Within transition-state theory on r2SCAN+rVV10, the etch step (*Ge)2(*GeH)Ge• + CH2F2(g) → (*Ge)2(*GeH)GeF + CH2F(g) (the dangling bond taking F from CH2F2) on Ge(100)-(2×1):H with one H per dimer atom (cell area 1.28 nm²) (remark: this method missed its lab check on barriers; semilocal DFT tends to lower or remove radicals' barriers) is found to have a log base 10 of the number of barrier crossings per second per open site from the gas at 25 °C and 1 Torr of -13.6, a log base 10 of the number of barrier crossings per second per open site from the gas at 250 °C and 1 Torr of -6.4, a log base 10 of the number of barrier crossings per second per open site from the gas at 600 °C and 1 Torr of -2.3, a log₁₀ of the surface reaction rate constant k (s⁻¹) from the adsorbed state at 25 °C of -6.6 and a log₁₀ of the surface reaction rate constant k (s⁻¹) from the adsorbed state at 250 °C of 1.8.

The reaction GeH4(g) + NH2* → NH(GeH3)* + H2(g) (exchange with a surface group; the two bonds swap partners) at a surface Ga atom on otherwise uncovered (10-10) surface of GaN (H on an adjacent N, 1.32 nm² surface cell) was studied in transition-state theory on r2SCAN+rVV10 (remark: not checked against measurements), where its decadic logarithm of the rate per available site in 1/s, from the gas phase over the barrier, at 1 Torr and 700 °C equals 2.6, its decadic logarithm of the rate per available site in 1/s, from the gas phase over the barrier, at 1 Torr and 900 °C equals 2.5, its decadic logarithm of the rate per available site in 1/s, from the gas phase over the barrier, at 1 Torr and 1100 °C equals 2.5, its log10 of the rate constant in s⁻¹ from an intermediate at 700 °C equals 8.5, its log10 of the rate constant in s⁻¹ from an intermediate at 900 °C equals 9.3 and its log10 of the rate constant in s⁻¹ from an intermediate at 1100 °C equals 9.9.

The reaction GeH4(g) → GeH3* + H* (dissociative adsorption; GeH3 goes to the C atom and H to the Si atom) at two bonded surface atoms (bare Si and bare C) on otherwise H-capped (11-20) surface of the 4H polytype of SiC (cell area 1.07 nm²) was studied in transition-state theory on RPBE//r2SCAN+rVV10 (remark: r2SCAN+rVV10 missed its lab check on barriers), where its decadic logarithm of the rate of passage over the barrier (s⁻¹ per empty site) starting from gas at 1 Torr and 1100 °C equals 0.7, its decadic logarithm of the rate of passage over the barrier (s⁻¹ per empty site) starting from gas at 1 Torr and 1350 °C equals 1.1 and its decadic logarithm of the rate of passage over the barrier (s⁻¹ per empty site) starting from gas at 1 Torr and 1600 °C equals 1.4.

Within transition-state theory on RPBE//r2SCAN+rVV10, the etch step (*O)3Si(OCH3) + HF(g) → (*O)2SiF(OCH3) + *OH (HF breaking the Si-O back bond) on α-cristobalite SiO₂(101) at 4.9 OCH₃/nm² (cell area 1.63 nm²) (remark: r2SCAN+rVV10 missed its lab check on barriers) is found to have a log base 10 of the number of barrier crossings per second per open site from the gas at 25 °C and 1 Torr of -19.6, a log base 10 of the number of barrier crossings per second per open site from the gas at 250 °C and 1 Torr of -10.3 and a log base 10 of the number of barrier crossings per second per open site from the gas at 600 °C and 1 Torr of -5.2.

Within transition-state theory on r2SCAN+rVV10, the reaction O-SiH(NMe2)2* + H2O → O-SiH(NMe2)(OH)* + HNMe2 (co-reactant's ligand exchange; following O-H* + SiH(NMe2)3 → O-SiH(NMe2)2* + HNMe2; the grafted Si is bonded to one O of the surface) on amorphous InGaZnO₄ with a surface OH density of 6.9 nm⁻² (cell area 1.16 nm²) (remark: this method missed its lab check on barriers; a higher saddle may lie on the way; one patch of a glass that a learned potential made) is found to have a decadic logarithm of the rate of passage over the barrier (s⁻¹ per empty site) starting from gas at 1 Torr and 100 °C of 0.0, a decadic logarithm of the rate of passage over the barrier (s⁻¹ per empty site) starting from gas at 1 Torr and 200 °C of 0.4, a decadic logarithm of the rate of passage over the barrier (s⁻¹ per empty site) starting from gas at 1 Torr and 300 °C of 0.7, a decadic logarithm of the rate of passage over the barrier (s⁻¹ per empty site) starting from gas at 1 Torr and 400 °C of 0.9, a log10 k for the surface reaction of the adsorbed reactant (k in s⁻¹, 100 °C) of 0.8 and a log10 k for the surface reaction of the adsorbed reactant (k in s⁻¹, 200 °C) of 3.2.

The reaction PH3(g) + CH3* → PH2* + CH4(g) (exchange with a surface group; the molecule's H atom bonds to the surface group's C atom, and the rest of the molecule stays on the surface) at a surface Ga atom on otherwise uncovered (110) surface of GaSb (H on an adjacent Sb, 1.58 nm² surface cell) was studied in transition-state theory on r2SCAN+rVV10 (remark: not checked against measurements), where its decadic logarithm of the rate per available site in 1/s, from the gas phase over the barrier, at 1 Torr and 400 °C equals -1.5, its decadic logarithm of the rate per available site in 1/s, from the gas phase over the barrier, at 1 Torr and 550 °C equals -0.9, its decadic logarithm of the rate per available site in 1/s, from the gas phase over the barrier, at 1 Torr and 700 °C equals -0.4, its log10 k (s⁻¹) for barrier crossing from the adsorbed state, 400 °C equals 3.0, its log10 k (s⁻¹) for barrier crossing from the adsorbed state, 550 °C equals 4.6 and its log10 k (s⁻¹) for barrier crossing from the adsorbed state, 700 °C equals 5.7.

Within transition-state theory on r2SCAN+rVV10, the reaction O-AlMe2* + H2O → O-AlMe(OH)* + CH4 (co-reactant's ligand exchange; following O-H* + AlMe3 → O-AlMe2* + CH4; the grafted Al is bonded to one O and one OH of the surface) on amorphous HfO₂ with 6.7 OH/nm² (1.19 nm² supercell) (remark: this method missed its lab check on barriers; a higher saddle may lie on the way; one patch of a glass that a learned potential made; the barrier may be largely the molecule's release from another site) is found to have a decadic logarithm of the rate per available site in 1/s, from the gas phase over the barrier, at 1 Torr and 100 °C of -0.8, a decadic logarithm of the rate per available site in 1/s, from the gas phase over the barrier, at 1 Torr and 200 °C of -0.3, a decadic logarithm of the rate per available site in 1/s, from the gas phase over the barrier, at 1 Torr and 300 °C of 0.0, a decadic logarithm of the rate per available site in 1/s, from the gas phase over the barrier, at 1 Torr and 400 °C of 0.3, a log10 k (s⁻¹) for barrier crossing from the adsorbed state, 100 °C of 0.5 and a log10 k (s⁻¹) for barrier crossing from the adsorbed state, 200 °C of 3.2.

The reaction NH3(g) → NH2* + H* (dissociative adsorption; NH2 goes to the Ga atom and H to the P atom) at two bonded surface atoms (bare Ga and bare P) on clean GaP(110) surface (cell area 1.25 nm²) was studied in transition-state theory on RPBE//r2SCAN+rVV10 (remark: r2SCAN+rVV10 missed its lab check on barriers), where its decadic logarithm of the rate of passage over the barrier (s⁻¹ per empty site) starting from gas at 1 Torr and 400 °C equals -5.3, its decadic logarithm of the rate of passage over the barrier (s⁻¹ per empty site) starting from gas at 1 Torr and 550 °C equals -3.8, its decadic logarithm of the rate of passage over the barrier (s⁻¹ per empty site) starting from gas at 1 Torr and 700 °C equals -2.8, its log10 k for the surface reaction of the adsorbed reactant (k in s⁻¹, 400 °C) equals -0.2, its log10 k for the surface reaction of the adsorbed reactant (k in s⁻¹, 550 °C) equals 2.3 and its log10 k for the surface reaction of the adsorbed reactant (k in s⁻¹, 700 °C) equals 3.9.

Within transition-state theory on HSE06-D3(BJ)//r2SCAN+rVV10 with a CCSD(T) cluster correction, the reaction N-H* + SiHMe3 → N-SiMe3* + H2 (first ligand exchange) on β-Si₃N₄(0001) with NH₂ at 6.0 × 10¹⁴ cm⁻² and NH at 6.0 × 10¹⁴ cm⁻² (cell area 1.50 nm²) (remark: r2SCAN+rVV10 missed its lab check on barriers) is found to have a decadic logarithm of the rate of passage over the barrier (s⁻¹ per empty site) starting from gas at 1 Torr and 100 °C of -19.6, a decadic logarithm of the rate of passage over the barrier (s⁻¹ per empty site) starting from gas at 1 Torr and 200 °C of -15.5, a decadic logarithm of the rate of passage over the barrier (s⁻¹ per empty site) starting from gas at 1 Torr and 300 °C of -12.7, a decadic logarithm of the rate of passage over the barrier (s⁻¹ per empty site) starting from gas at 1 Torr and 400 °C of -10.8, a log10 k for the surface reaction of the adsorbed reactant (k in s⁻¹, 100 °C) of -12.8 and a log10 k for the surface reaction of the adsorbed reactant (k in s⁻¹, 200 °C) of -7.7.

Within transition-state theory on HSE06-D3(BJ)//r2SCAN+rVV10, the etch step (*Si)2(*SiBr)SiBr + Cl(g) → (*Si)2SiBrCl + *SiBr• (Cl• breaking the Si-Si dimer bond) on Br-terminated Si(100)-(2×1), one Br per dimer atom (1.18 nm² supercell) (remark: this method missed its lab check on barriers; a barrierless path may exist; semilocal DFT tends to lower or remove radicals' barriers; without the halogen atom's spin-orbit coupling) is found to have a log10 of the rate in s⁻¹ at which a free site reacts over the barrier with the gas at 1 Torr, 25 °C of 3.6, a log10 of the rate in s⁻¹ at which a free site reacts over the barrier with the gas at 1 Torr, 250 °C of 3.9 and a log10 of the rate in s⁻¹ at which a free site reacts over the barrier with the gas at 1 Torr, 600 °C of 4.2.

Within transition-state theory on HSE06-D3(BJ)//r2SCAN+rVV10, the etch step HF(g) → F (on 1 In) + H (on 1 As) (HF splitting its H-F bond, starting over In and As) on bare InAs(110) (1.57 nm² cell) (remark: not checked against measurements) is found to have a log base 10 of the number of barrier crossings per second per open site from the gas at 25 °C and 1 Torr of 3.5, a log base 10 of the number of barrier crossings per second per open site from the gas at 250 °C and 1 Torr of 3.2, a log base 10 of the number of barrier crossings per second per open site from the gas at 600 °C and 1 Torr of 3.2, a log₁₀ of the surface reaction rate constant k (s⁻¹) from the adsorbed state at 25 °C of 4.9, a log₁₀ of the surface reaction rate constant k (s⁻¹) from the adsorbed state at 250 °C of 8.1 and a log₁₀ of the surface reaction rate constant k (s⁻¹) from the adsorbed state at 600 °C of 9.9.

The reaction Al(CH3)3(g) + H* → Al(CH3)2* + CH4(g) (exchange with a surface group; the molecule's C atom bonds to the surface group's H atom, and the rest of the molecule stays on the surface) at a surface N atom on InN (000-1) face covered with adsorbed hydrogen (H adatoms at 0.75 per surface atom, 1.30 nm² cell) was studied in transition-state theory on RPBE//r2SCAN+rVV10 (remark: not checked against measurements), where its decadic logarithm of the rate per available site in 1/s, from the gas phase over the barrier, at 1 Torr and 550 °C equals -1.9, its decadic logarithm of the rate per available site in 1/s, from the gas phase over the barrier, at 1 Torr and 700 °C equals -1.5, its log10 k (s⁻¹) for barrier crossing from the adsorbed state, 400 °C equals 4.4, its log10 k (s⁻¹) for barrier crossing from the adsorbed state, 550 °C equals 6.2 and its log10 k (s⁻¹) for barrier crossing from the adsorbed state, 700 °C equals 7.4.

The reaction O-AlMeCl* + N2O → O-AlCl(OMe)* + N2 (oxidant's insertion; following O-H* + AlMe2Cl → O-AlMeCl* + CH4; the grafted Al is bonded to one O and two OH of the surface) on hydroxylated α-Al2O3(0001), with 15.3 bridging OH per nm² (1.37 nm² cell) was studied in transition-state theory on HSE06-D3(BJ)//r2SCAN+rVV10 (remark: not checked against measurements), where its decadic logarithm of the rate of passage over the barrier (s⁻¹ per empty site) starting from gas at 1 Torr and 100 °C equals -20.1, its decadic logarithm of the rate of passage over the barrier (s⁻¹ per empty site) starting from gas at 1 Torr and 200 °C equals -15.4, its decadic logarithm of the rate of passage over the barrier (s⁻¹ per empty site) starting from gas at 1 Torr and 300 °C equals -12.3, its decadic logarithm of the rate of passage over the barrier (s⁻¹ per empty site) starting from gas at 1 Torr and 400 °C equals -10.2, its log10 k for the surface reaction of the adsorbed reactant (k in s⁻¹, 100 °C) equals -14.8 and its log10 k for the surface reaction of the adsorbed reactant (k in s⁻¹, 200 °C) equals -9.2.

The ligand transfer F* + Al(CH3)3 → CH3* + AlF(CH3)2, which hands CH3 to a top La atom (originally bonded to 9 F; already with 2 CH3 in place of as many F) on LaF3(0001) (1.33 nm² cell) was studied in transition-state theory on r2SCAN+rVV10 (remark: this method missed its lab check on barriers; a higher saddle may lie on the way; the barrier may be largely the molecule's release from another site; the products lie above the transition state), where its log10 of the rate in s⁻¹ at which a free site reacts over the barrier with the gas at 1 Torr, 350 °C equals -3.3, its log10 k (k in s⁻¹) at 150 °C, starting from the adsorbed state equals -9.0, its log10 k (k in s⁻¹) at 250 °C, starting from the adsorbed state equals -5.0 and its log10 k (k in s⁻¹) at 350 °C, starting from the adsorbed state equals -2.2.

Within transition-state theory on r2SCAN+rVV10, the reaction In(CH3)3(g) + H* → In(CH3)2* + CH4(g) (exchange with a surface group; the molecule's C atom bonds to the surface group's H atom, and the rest of the molecule stays on the surface) at a surface P atom on H-terminated InP(001)-(2×2) (each dimer carrying one hydrogen atom, supercell area 1.39 nm²) (remark: not checked against measurements) is found to have a decadic logarithm of the rate per available site in 1/s, from the gas phase over the barrier, at 1 Torr and 400 °C of 1.1, a decadic logarithm of the rate per available site in 1/s, from the gas phase over the barrier, at 1 Torr and 550 °C of 1.0, a decadic logarithm of the rate per available site in 1/s, from the gas phase over the barrier, at 1 Torr and 700 °C of 0.9, a log10 k (s⁻¹) for barrier crossing from the adsorbed state, 400 °C of 6.5, a log10 k (s⁻¹) for barrier crossing from the adsorbed state, 550 °C of 7.6 and a log10 k (s⁻¹) for barrier crossing from the adsorbed state, 700 °C of 8.3.

Within transition-state theory on r2SCAN+rVV10, the reaction CCl4(g) → CCl3* + Cl* (dissociative adsorption; CCl3 goes to the As atom and Cl to the Ga atom) at the two atoms of one dimer (bare Ga and bare As) on clean GaAs(001)-c(4×4)α (the dimer is the middle one of its block, 1.28 nm² cell) (remark: this method missed its lab check on barriers) is found to have a decadic logarithm of the rate per available site in 1/s, from the gas phase over the barrier, at 1 Torr and 400 °C of 3.7, a decadic logarithm of the rate per available site in 1/s, from the gas phase over the barrier, at 1 Torr and 550 °C of 3.5, a decadic logarithm of the rate per available site in 1/s, from the gas phase over the barrier, at 1 Torr and 700 °C of 3.4, a log10 k (s⁻¹) for barrier crossing from the adsorbed state, 400 °C of 10.2, a log10 k (s⁻¹) for barrier crossing from the adsorbed state, 550 °C of 10.7 and a log10 k (s⁻¹) for barrier crossing from the adsorbed state, 700 °C of 11.0.